| compound | symmetry | case | method | remark | result |
|---|---|---|---|---|---|
| Sn2GeMgO4 | - | atomically thin sheet | PBEsol | - | lowest Γ-point phonon frequency excluding acoustic modes (imaginary reported as negative) -76.74 1/cm |
| NbSiCSn | Cm | - | PET-OMat-S (machine-learned potential) | - | lowest Γ-point phonon frequency excluding acoustic modes (imaginary reported as negative) -77.80 1/cm |
| Li2CaGeO4 | I-42m | biaxial ε∥ = -1.5%, (001) plane | PBEsol | - | lowest Γ-point phonon frequency excluding acoustic modes (imaginary reported as negative) 180.0 1/cm; one-third of the trace of the high-frequency dielectric tensor 3.354 |
| TiTaRu2 | Fm-3m | - | PBEsol | - | lowest Γ-point phonon frequency excluding acoustic modes (imaginary reported as negative) 168.2 1/cm |
| AgBiO2 | P4mm | - | MACE-MPA-0 (machine-learned potential) | doubtful: it relaxed to a cell whose proportions differ from the given one's by over 8% | lowest Γ-point phonon frequency excluding acoustic modes (imaginary reported as negative) 82.95 1/cm |
| WS3 | Pm-3m | biaxial ε∥ = +3%, (001) plane | optB88-vdW | doubtful | lowest Γ-point phonon frequency excluding acoustic modes (imaginary reported as negative) -112.7 1/cm |
| Na2MgF4 | I4/mmm | - | PET-MAD-S 1.6 (machine-learned potential) | - | lowest Γ-point phonon frequency excluding acoustic modes (imaginary reported as negative) -50.73 1/cm |
| SbGa4P3As2 | R3m | - | GFN1-xTB (tight binding) | - | lowest Γ-point phonon frequency excluding acoustic modes (imaginary reported as negative) -33.06 1/cm |
| MgTaNbO6 | P-421m | -2.4% [001] uniaxial strain, lateral dimensions fixed | r2SCAN | - | lowest Γ-point phonon frequency excluding acoustic modes (imaginary reported as negative) -52.36 1/cm; one-third of the trace of the high-frequency dielectric tensor 5.005; polarization-averaged long-wavelength refractive index 2.237; ne − no 0.093 |
| HfZrS2Se2 | P-3m1 | biaxial ε∥ = -1%, (0001) plane | PBE+D3(BJ) | - | lowest Γ-point phonon frequency excluding acoustic modes (imaginary reported as negative) 26.58 1/cm |
| MoTi2N3 | P-3m1 | - | PET-MAD-S 1.6 (machine-learned potential) | - | lowest Γ-point phonon frequency excluding acoustic modes (imaginary reported as negative) 139.7 1/cm |
| Ba2FeNbO6 | P4/mmm | - | PBEsol | not the ground state | lowest Γ-point phonon frequency excluding acoustic modes (imaginary reported as negative) 97.27 1/cm |
| rutile SnO2 | P42/mnm | -1.6% biaxial strain in the (001) plane | MACE-MPA-0 (machine-learned potential) | - | lowest Γ-point phonon frequency excluding acoustic modes (imaginary reported as negative) 96.46 1/cm |
| ZnO | - | atomically thin sheet | PBEsol | - | lowest Γ-point phonon frequency excluding acoustic modes (imaginary reported as negative) 109.6 1/cm |
| Pd2GeSi | P4mm | - | PBEsol | - | lowest Γ-point phonon frequency excluding acoustic modes (imaginary reported as negative) 111.5 1/cm |
| KNaH2 | P4/mmm | - | LDA | doubtful | lowest Γ-point phonon frequency excluding acoustic modes (imaginary reported as negative) -47.17 1/cm |
| wurtzite CdS | P63mc | +6.75% shear strain between [11-20] and [0001] | MACE-MPA-0+D3(BJ) (machine-learned potential) | - | lowest Γ-point phonon frequency excluding acoustic modes (imaginary reported as negative) 34.05 1/cm |
| TiSiC2 | R3m | biaxial ε∥ = +1%, (0001) plane | r2SCAN | - | lowest Γ-point phonon frequency excluding acoustic modes (imaginary reported as negative) 185.2 1/cm; one-third of the trace of the high-frequency dielectric tensor 11.52; polarization-averaged long-wavelength refractive index 3.393 |
| Ge9Si | I-4m2 | +2.25% shear strain between [100] and [001] | GFN1-xTB (tight binding) | - | lowest Γ-point phonon frequency excluding acoustic modes (imaginary reported as negative) 50.05 1/cm |
| Co4Pd3Ni | Amm2 | - | PET-OMat-S (machine-learned potential) | - | lowest Γ-point phonon frequency excluding acoustic modes (imaginary reported as negative) 84.19 1/cm |
| Cd2SSe | P-4m2 | - | PBEsol | - | lowest Γ-point phonon frequency excluding acoustic modes (imaginary reported as negative) 46.56 1/cm |
| TiWNi3Al3 | R3m | - | SevenNet-l3i5 (machine-learned potential) | - | lowest Γ-point phonon frequency excluding acoustic modes (imaginary reported as negative) 74.10 1/cm |
| TiTa2Nb2N5 | C2/m | - | SevenNet-l3i5 (machine-learned potential) | - | lowest Γ-point phonon frequency excluding acoustic modes (imaginary reported as negative) 83.11 1/cm |
| In2SeS | P63mc | at 4 GPa | PET-OMat-S+D3(BJ) (machine-learned potential) | - | lowest Γ-point phonon frequency excluding acoustic modes (imaginary reported as negative) 27.87 1/cm |